DFT results

At the r2SCAN level, PbSi4C3Ge2 [P3m1, #156] shows a mean density of states in a window of roughly ±0.2 eV centred on E_F of 0.156 states/eV per atom.

According to HSE06, CrAlO2Cl2 [Pmm2] (+3% uniaxial strain along [010], other dimensions held) has a max. atomic spin moment m_s of 2.939 Bohr magnetons.

At the PBE level, CdZn3Se4 [Pmm2, #25] (+3.6% (100) biaxial strain, out-of-plane dimension fixed) shows a mean nearest-neighbor separation of 2.566 Å, a minimum distance from Zn to its nearest neighbors of 2.538 Å and a maximum first-shell Zn–neighbour separation r_max of 2.583 Å.

According to PBE, LaLuAl2O6 [R32, #155] ((0001)-plane biaxial strain: -1.2%) (remark: doubtful) has a hole eff. mass (directional harmonic avg.) of 1.740 mₑ.

At the revPBE level, PdNi [P-3m1] (-3% biaxial strain in the (0001) plane, other dimensions held) shows a magnetization M of 0.5 μB per atom.

According to PBE, HfMo3N4 [P2/m, #10] ((001)-plane biaxial strain: -1%) has a unit cell dimension a of 4.952 Å, a length of lattice vector b of 2.897 Å, a unit-cell parameter c of 5.776 Å, a crystal density of 10.47 g/cc, a mean nearest-neighbor separation of 2.186 Å and a minimum distance from Mo to its nearest neighbors of 2.166 Å.

According to PBE, LuMn3CoC [P6/mmm] has a V/N of 13 A^3/atom.

At the TPSS level, PdAuPb4 [I422, #97] ((001)-plane biaxial strain: +2.4%) shows a mean density of states in a window of roughly ±0.2 eV centred on E_F of 0.464 states/eV per atom.

According to PBEsol, CdZn3S3Te [Pmm2] (on the lattice of CdSn3S3Te) has a mean density of states in a window of roughly ±0.2 eV centred on E_F of 0.109 states/eV per atom.

At the PBEsol0 level, zinc blende ZnS [F-43m, #216] ((001)-plane biaxial strain: +0.8%) shows a theoretical minimum direct energy gap of 3.690 eV. When unstrained ZnS (β, F-43m) is measured, the band gap is 3.6 eV (0 K).

According to SevenNet-0 (machine-learned potential), VMo2N3 [P-6m2, #187] has an arithmetic mean of the Voigt and Reuss shear moduli of 97.61 GPa, a Hill Young's modulus E_H of 264.5 GPa, a C11 of 431.6 GPa, a C12 of 242.9 GPa, a C13 of 172.8 GPa and a C33 of 729.8 GPa.

According to AM05, Mg2PbZnTe4 [R3m, #160] has a theoretical minimum direct energy gap of 1.381 eV.

According to PBEsol, Ca3WO6 [R-3] (at 4 GPa) has a lowest ω_opt(Γ) (< 0 if imaginary) of 100.1 1/cm, a direction-averaged optical dielectric constant of 4.072, a n_avg (long-wavelength limit, mean over directions) of 2.018 and a signed birefringence (n_ε − n_ω) of -0.048.

At the RPBE level, Mg2TiGeO6 [R3, #146] ((0001)-plane biaxial strain: +3.6%) shows a V/N of 11 A^3/atom.

At the PBEsol level, CaZn2P2 [P-3m1, #164] (remark: doubtful) shows a direction-averaged optical dielectric constant of 11.37 and a n_avg (long-wavelength limit, mean over directions) of 3.372.

According to PBE, RuCo2NiSi8 [R3m] (+1.5% biaxial strain in the (0001) plane) has a V/N of 14 A^3/atom.